{"formula": "rhombohedral YNi9Zn2", "sg": "R-3m", "xc": "r²SCAN", "Fermi-level density of states [per eV per atom]": 0.72}